First-principles data

crystal; system; method; remark; P vibrational frequency (lowest of three modes, frozen lattice) [cm-1]; middle of the three vibrational frequencies of P (host atoms fixed) [cm-1]; frozen-host frequency of the hardest of the three vibrational modes of the phosphorus atom [cm-1]
subsurface interstitial P under the stepped Ir(211) surface; 1.4 P atoms/nm², most stable site 2.15 to 4.3 Å deep; rev-vdW-DF2; metastable, as a structure with a displaced host atom lies over 1 eV lower; 450; 487; 509